r2SCAN+rVV10//rev-vdW-DF2 predicts that SiHCl$_3$ adsorbate on delta-Ni$_2$Si(100) indexed with b < a < c, Ni termination, precovered with PF$_3$ at 2.9 nm⁻² (slab cell with a surface area of 1.05 nm²) (remark: the same calculation in rev-vdW-DF2 missed its lab check on clean surfaces; the layer rearranges into a higher form than its reference, and a lower one may exist; an adsorbed state may be short-lived; it may split as it lands) has an adsorption energy E$_{ads}$ (negative = bound) of -1.46 eV and a ΔΔE_ads vs. clean surface (positive = weaker binding) of 0.35 eV.
RPBE//rev-vdW-DF2 gives adsorbed AlI on θ-CuAl$_2$(101) with mixed Al/Cu termination (remark: the same calculation in rev-vdW-DF2 missed its lab check) an adsorption energy E$_{ads}$ (negative = bound) of -1.74 eV and a ΔE$_f$ (vs. Al(s), HI(g), H$_2$(g)) of -1.34 eV.
optB88-vdW//rev-vdW-DF2 predicts that Co(iPr-dad)2 adsorbed on Co/Si-terminated CoSi(100) precovered with 2.6 CH3 per nm² (1.56 nm² cell, iPr-dad: 1,4-diisopropyl-1,4-diazabutadiene) (remark: the same calculation in rev-vdW-DF2 missed its lab check on clean surfaces; the program warned about an electronic state) has an adsorption energy E$_{ads}$ (negative = bound) of -2.02 eV and a ΔΔE_ads vs. clean surface (positive = weaker binding) of 0.27 eV.
r2SCAN+rVV10 predicts that BCl$_3$ adsorbate on a bare diamond(100) slab, symmetric (2×1) dimer reconstruction (0.99 intact molecules per nm²) (remark: this method missed its lab check; a lower magnetic state wasn't used; at best metastable, as a reacted form is lower in r2SCAN+rVV10) has an adsorption energy (negative if bound) of -0.42 eV.
RPA+rSE@PBEsol//r2SCAN+rVV10 gives MeNH2 adsorbed on bare monoclinic HfO2(-111) (coverage 0.76 per nm², intact) (remark: not checked against measurements) an adsorption energy (negative if bound) of -1.61 eV.
RPBE//rev-vdW-DF2 gives CH$_3$(ads) on CH$_2$CHCH$_2$-precovered Mo(321) with a CH$_2$CHCH$_2$ areal density of 2.7 × 10^14 cm⁻² (slab cell with a surface area of 1.11 nm²) (remark: the same calculation in rev-vdW-DF2 missed its lab check on clean surfaces) an adsorption energy E$_{ads}$ (negative = bound) of -1.61 eV and a ΔΔE_ads vs. clean surface (positive = weaker binding) of 0.73 eV.
RPBE//rev-vdW-DF2 predicts that Rh(EtCp)(cod) adsorbed on Rh(211) precovered with 7.3 CO per nm² (1.78 nm² cell, cod: 1,5-cyclooctadiene) (remark: the same calculation in rev-vdW-DF2 missed its lab check on clean surfaces) has an adsorption energy E$_{ads}$ (negative = bound) of 2.44 eV.
rev-vdW-DF2 gives AlH2Cl adsorbed on Al/Ru-terminated RuAl(110) (remark: this method missed its lab check) an adsorption energy E$_{ads}$ (negative = bound) of -3.84 eV and a ΔE$_f$ (vs. Al(s), HCl(g), H$_2$(g)) of -4.02 eV.
r2SCAN+rVV10 predicts that PH$_3$ adsorbate on a substrate-free MoSe$_2$ monolayer (0.66 intact molecules per nm²) (remark: not checked against measurements) has an adsorption energy (negative if bound) of -0.18 eV.
rev-vdW-DF2 predicts that N$_2$H$_4$ on Cp-precovered Ir(211) (1.6 Cp/nm²) (slab cell with a surface area of 1.82 nm²) (remark: this method missed its lab check on clean surfaces) has an adsorption energy E$_{ads}$ (negative = bound) of -1.63 eV.
r2SCAN+rVV10//rev-vdW-DF2 predicts that SiCl4 adsorbed on Si-terminated NiSi2(111) precovered with 3.5 CH3 per nm² (1.15 nm² cell) (remark: the same calculation in rev-vdW-DF2 missed its lab check on clean surfaces) has an adsorption energy E$_{ads}$ (negative = bound) of -0.43 eV and a ΔΔE_ads vs. clean surface (positive = weaker binding) of -0.01 eV.
rev-vdW-DF2 predicts that AlI$_3$(ads) on (Al,Ni)-terminated NiAl(110) with CO(ads) already present at 8.5 nm⁻² (slab cell with a surface area of 0.94 nm²) (remark: this method missed its lab check on clean surfaces) has an adsorption energy E$_{ads}$ (negative = bound) of -0.52 eV.
rev-vdW-DF2 gives SiCl$_4$ on the Si-terminated CoSi$_2$(111) surface bearing 3.4 acetylacetonate ligands per nm² (1.49 nm² cell, acac: acetylacetonate) (remark: this method missed its lab check on clean surfaces; the surface itself rearranges; the layer rearranges into a lower form than its reference; the layer has a lower arrangement that the search missed) an adsorption energy E$_{ads}$ (negative = bound) of -0.34 eV.
RPBE//rev-vdW-DF2 predicts that Ni(Me-amd)2 adsorbed on Ni/Si-terminated NiSi(111) precovered with 1.3 Me-amd per nm² (1.54 nm² cell, Me-amd: N,N'-dimethylacetamidinate) (remark: the same calculation in rev-vdW-DF2 missed its lab check on clean surfaces) has an adsorption energy E$_{ads}$ (negative = bound) of -1.10 eV and a ΔΔE_ads vs. clean surface (positive = weaker binding) of 1.26 eV.
rev-vdW-DF2 gives CH$_3$OH on Ru(10$\bar{1}$5) with 1.2 DMBD nm⁻² preadsorbed (1.69 nm² cell, dmbd: 2,3-dimethylbutadiene) (remark: this method missed its lab check on clean surfaces) an adsorption energy E$_{ads}$ (negative = bound) of -0.95 eV.
HSE06-D3//r2SCAN+rVV10 gives atomic N adsorbed on GaN(10-10), with one F on each top Ga and one H on each top N (1.01/nm² coverage) (remark: not checked against measurements; at best metastable, as a reacted form is lower in r2SCAN+rVV10; a bond of the surface opens) an adsorption energy (negative if bound) of -1.07 eV and an E(adsorbate/surface) − E(surface) − ½E(N$_2$) of 3.83 eV.
rev-vdW-DF2//r2SCAN+rVV10 gives EtSH adsorbed on GaAs(100)-(2×2), ending in As dimers with one H each (coverage 0.78 per nm², intact) (remark: not checked against measurements) an adsorption energy (negative if bound) of -0.39 eV.
ωB97M-V//r2SCAN+rVV10 predicts that ZrCp(NMe2)3 adsorbed on bare β-Si3N4(0001) (0.67 intact molecules per nm²) (remark: not checked against measurements; partly dissociated, with a bond stretched by over 18%; the surface is metastable, as it has a lower form) has an adsorption energy (negative if bound) of -8.20 eV.
rev-vdW-DF2 predicts that atomic Cl adsorbed on Ru/Si-terminated CsCl-type RuSi(110) precovered with 16.5 Ru per nm² (slab cell with a surface area of 0.97 nm²) (remark: this method missed its lab check on clean surfaces; the surface itself rearranges; the program warned about an electronic state) has an adsorption energy E$_{ads}$ (negative = bound) of -4.20 eV and a ΔΔE_ads vs. clean surface (positive = weaker binding) of -1.15 eV.
r2SCAN+rVV10 predicts that N$_2$ on 1 ML CH$_3$-capped Si(111) (one CH$_3$ atop each top Si) (0.87 intact molecules per nm²) (remark: not checked against measurements) has an adsorption energy (negative if bound) of -0.08 eV.
RPBE//rev-vdW-DF2 predicts that Al(CH3)3 adsorbed on Al-terminated Al3Ta(110) precovered with 5.7 I per nm² (1.4 nm² cell) (remark: the same calculation in rev-vdW-DF2 missed its lab check on clean surfaces; the layer rearranges into a higher form than its reference, and a lower one may exist; it may split as it lands) has an adsorption energy E$_{ads}$ (negative = bound) of 0.43 eV.
HSE06-D3//r2SCAN+rVV10 gives hydroxylated β-Ga$_2$O$_3$(010) (5.8 terminal + 5.8 bridging OH per nm²) with adsorbed MoF$_6$ (0.73 intact molecules per nm²) (remark: not checked against measurements; at best metastable, as a reacted form is lower in r2SCAN+rVV10; a bond of the surface opens) an adsorption energy (negative if bound) of -1.18 eV.
optB88-vdW//rev-vdW-DF2 gives SiH2Cl2 adsorbed on Si-terminated C54-TiSi2(111) precovered with 3.9 (Cp) per nm² (slab cell with a surface area of 1.82 nm²) (remark: the same calculation in rev-vdW-DF2 missed its lab check on clean surfaces; the layer has a lower arrangement that the search missed) an adsorption energy E$_{ads}$ (negative = bound) of -0.48 eV.
rev-vdW-DF2 gives SiF$_2$(CH$_3$)$_2$ on Pt(111) (remark: this method missed its lab check) an adsorption energy E$_{ads}$ (negative = bound) of -0.40 eV and a formation energy relative to CH$_4$(g), SiH$_4$(g), HF(g) and H$_2$(g) of -2.72 eV.
r2SCAN+rVV10//rev-vdW-DF2 gives cyclo[CH$_2$CH$_2$CH$_2$CH$_2$CH$_2$CH$_2$CHCH] adsorbate on the Al/Cu-terminated (001) surface of CuAl in its η2 phase (axis setting b < c < a) (remark: the same calculation in rev-vdW-DF2 missed its lab check) an adsorption energy E$_{ads}$ (negative = bound) of -1.35 eV and a formation energy referenced to gas-phase CH$_4$ and H$_2$ of 6.38 eV.
rev-vdW-DF2//r2SCAN+rVV10 predicts that MeOH adsorbed on chlorinated α-Al2O3(0001), with 5.1 terminal Cl and 5.1 bridging OH per nm² (0.73 intact molecules per nm²) (remark: not checked against measurements) has an adsorption energy (negative if bound) of -0.91 eV.
ωB97M-V//r2SCAN+rVV10 predicts that SiH3(NEt2) adsorbed on bare monoclinic ZrO2(-111) (0.75 intact molecules per nm²) (remark: not checked against measurements) has an adsorption energy (negative if bound) of -1.89 eV.
r2SCAN+rVV10//rev-vdW-DF2 gives adsorbed NbF$_5$ on the Si-terminated (10$\bar{1}$2) surface of NbSi$_2$ at a preadsorbed Si coverage of 13.7 atoms nm⁻² (slab cell with a surface area of 1.53 nm²) (remark: the same calculation in rev-vdW-DF2 missed its lab check on clean surfaces; a ligand has nearly left the adsorbed molecule; the layer has a lower arrangement that the search missed) an adsorption energy E$_{ads}$ (negative = bound) of -1.10 eV and a ΔΔE_ads vs. clean surface (positive = weaker binding) of -0.08 eV.
RPBE-D3//r2SCAN+rVV10 gives dicobalt hexacarbonyl tert-butylacetylene adsorbed on bare hexagonal La2O3(0001) (0.83 intact molecules per nm²) (remark: not checked against measurements) an adsorption energy (negative if bound) of -0.78 eV.
optB88-vdW//rev-vdW-DF2 predicts that atomic I adsorbed on Si-terminated IrSi(011) (axes b < a < c) precovered with 4.4 PF3 per nm² (1.57 nm² cell) (remark: the same calculation in rev-vdW-DF2 missed its lab check on clean surfaces) has an adsorption energy E$_{ads}$ (negative = bound) of -2.16 eV and a ΔΔE_ads vs. clean surface (positive = weaker binding) of 0.40 eV.
rev-vdW-DF2 predicts that CF$_4$ adsorbate on the clean (111) surface of nickel (1.20 intact molecules per nm²) (remark: the same calculation in r2SCAN+rVV10 missed its lab check) has an adsorption energy (negative if bound) of -0.15 eV.
r2SCAN+rVV10//rev-vdW-DF2 predicts that the MoI$_4$ adsorbate on a tetragonal MoSi$_2$(112) slab with Si termination and a pre-existing H adlayer of 7.3 atoms nm⁻² (slab cell with a surface area of 1.24 nm²) (remark: the same calculation in rev-vdW-DF2 missed its lab check on clean surfaces; the surface itself rearranges; the layer rearranges into a higher form than its reference, and a lower one may exist; it may split as it lands) has an adsorption energy E$_{ads}$ (negative = bound) of -2.04 eV.